When the Mössbauer hyperfine parameters of 193Ir in Ti2IrCu [Fm-3m, no. 225] is calculated with r2SCAN, the isomer shift (IS) at the Ir site relative to Ir metal is 2.39 mm/s and the Mössbauer quadrupole splitting of iridium is 0.00 mm/s.
When Fr2MnSe2 [Ibam] is calculated with HSE06, the calculated direct gap Eg^dir is 2.85 eV and the calculated band gap including spin-orbit coupling is 2.62 eV.
We ran r2SCAN+U on Ba4FeRuO8 [Cmmm, no. 65] and found that its electron occupation of the 2p subshell per oxygen atom is 5.2 and its occupied O 2p band center relative to the valence band maximum is -2.16 eV.
When Rb2VCl4F2 [C2/m] is calculated with r2SCAN+U+rVV10 shifted to the HSE06 gap, the direct absorption onset at α = 1 μm⁻¹ is 3.65 eV, the calculated blueshift of the absorption onset from the bandgap is 0.64 eV, the direct absorption onset at α = 10 μm⁻¹ is 3.90 eV, the direct optical absorption coefficient α at λ = 589 nm is 0.00 per μm and the limiting efficiency of a 0.5-micrometre-thick solar cell based on the direct absorption spectrum is 0.9 %.